DFT results

HfSiO4 in I41/amd, Al migration by the interstitial mechanism, path: the lowest for long-range travel, charge +1 by GGA-PBEsol (remark: a rival form or path lies close; not checked against measurements) -> migration volume (positive if pressure raises the barrier) -1.2 Å³, slope of the migration barrier with tensile biaxial strain in the (001) plane -8 meV/%, slope of the migration barrier with tensile strain under uniaxial stress along [100] (minimum over orientations) -10 meV/%, slope of the migration barrier with tensile strain under uniaxial stress along [100] (maximum over orientations) 2 meV/%